formula	symmetry	system	method	remark	ionization potential [eV]
GaAlP2	P2_1/m, no. 11	(001) slab, 6.4 Å thick	LDA	-	5.8
In3AlO6	P-6m2, no. 187	(11-20) slab, 3.4 Å thick	r2SCAN+rVV10	-	6.8
MgZnSe2	Pna2_1, no. 33	(100) slab, 10.6 Å thick	GGA-PBEsol	-	6.0
KGeF2Cl	P2_1/m, no. 11	(010) slab, 5.9 Å thick	vdW-DF-C09	-	6.1
Ag2SiSe3	Cmc2_1, no. 36	(010) slab, 10.8 Å thick	r²SCAN	-	5.5
Lu2O2Se (lutetium oxyselenide)	P-3m1, no. 164	(11-20) slab, 5.6 Å thick	HSE12	-	5.0
In2AlAs3	C2221	(110) surface, 5.6 Å film	rMS-RPBEl	doubtful: the cells may differ in a second way, such as a distortion that only some of them made, so their differences needn't come from the stated change	4.3
SiTe (silicon monotelluride)	Cmc2_1, no. 36	nanosheet, 3 ML	HSE06+D3	-	4.9
InAsO4	I41/amd	(110) surface, 9.7 Å film	WC	-	7.7
BaCaSn	Pnma, no. 62	(001) slab, 14.3 Å thick	GGA-PBEsol	-	2.5
SrS2 (strontium disulfide)	C2/c, no. 15	(010) slab, 11.2 Å thick	LDA	-	4.4
SrHgO2	-	slab cut parallel to the (11-20) plane, thickness ~12 Å, Cd replacing the outermost Hg atoms	PBEsol+D3(BJ)	-	4.5
Ge5S2Se2Te	R3m, no. 160	(11-20) slab, 3.9 Å thick	GGA-PBEsol	-	5.0
Sn2Pt2SSe7	Cm, no. 8	nanosheet, thickness 1 layer	HSE	doubtful	6.1
NaP (sodium monophosphide)	P2_12_12_1, no. 19	(001) slab, 10.0 Å thick	LDA	-	2.8
Sr2OsH6	Fm-3m	(110) surface, 5.3 Å film	TASK	-	3.4
orthorhombic beryllium silicon nitride	-	(010) slab, 14.4 Å thick	HSE12s	-	7.3
CdZn2STe2	I-4m2, no. 119	(100) slab, 8.4 Å thick	rMS-RPBEl	-	5.1
Ga6P2As3Sb	Cm, no. 8	(010) slab, 12.0 Å thick	HSE	-	5.3
rhombohedral diarsenic tritelluride	-	nanosheet, 2 ML	MVS	-	4.8
Ge5SSe3Te	R3m	(11-20) surface, 4.0 Å film	LDA	-	5.1
dehydroxylated pyrophyllite (Al2Si4O11)	P-1, no. 2	nanosheet, thickness 1 layer	rVV10	-	7.1
Sn3TeSe8	R-3m, no. 166	nanosheet, 2 ML	sX-LDA	doubtful: this k-mesh is coarse for a metal	6.1
CaMg2S3	Immm	(010) surface, 10.8 Å film	SCAN+rVV10	-	5.5
Ag2HfCl6	P-31m, no. 162	nanosheet, 2 ML	HSE06+D3	-	7.9
InAsF6	R-3, no. 148	(11-20) slab, 7.6 Å thick	HISS+SOC	-	8.6
Bi5SbSe3Te6	-	neutral tellurium vacancy (V_Te) (site 5 of 6) in a sheet, 30-atom simulation cell	mTASK	doubtful	4.6
GaAl4PAs4	Imm2	(010) surface, 10.0 Å film	AM05	-	5.2
GaSe2	P-1, no. 2	nanosheet, thickness 1 layer	r2SCAN+D3(BJ)	-	4.9
Pt2PdSe6	P-31m, no. 162	nanosheet, thickness 1 layer	r2SCAN+D3(BJ)	-	5.8
CaIn2Ge2	P-3m1, no. 164	(11-20) slab, 4.4 Å thick	GGA-PBEsol	-	4.4
MgCd2SSe2	P3m1, no. 156	(11-20) slab, 9.7 Å thick	r²SCAN	-	5.1